compound & space group & theory & result & measured \\
\hline
NiSr2O3F & I4mm & r2SCAN meta-GGA & formation energy -2.62 eV per atom & - \\
(041)-oriented CuZrHfSi4 surface & Cmcm & r2SCAN meta-GGA & work function 4.84 eV & - \\
Cu2PSe3 & P21/c & r2SCAN+rVV10 & density 5.08 g/cm³; energy above competing phases 112 meV/atom; cohesive energy 3.39 eV/atom & - \\
(132)-oriented Ti8Al7SbN16 surface & P-1 & r2SCAN meta-GGA & surface energy 1.14 J/m² & - \\
MnB2O4 & Pbcn & r2SCAN+U & shear modulus 32 GPa; Young's modulus 83 GPa & - \\
chalcopyrite ZnGeP2 & - & HSE06 hybrid DFT & theoretical least direct gap 2.01 eV; theoretical band gap with spin-orbit coupling 1.86 eV & smallest direct gap 2.39 eV (300 K, reflectance spectra), band gap 2.2 eV (chalcopyrite, 0 K, direct) \\
VNa3O4 & Pmn21 & r2SCAN+rVV10 & density 2.65 g/cm³; energy above competing phases -75 meV/atom; cohesive energy 4.83 eV/atom & VNa3O4 (cubic): density 2.722 g/cm³ \\
HgPbB4C16N16 & P-3m1 & HSE06+D3 & net magnetic moment 0.00 μB per atom & - \\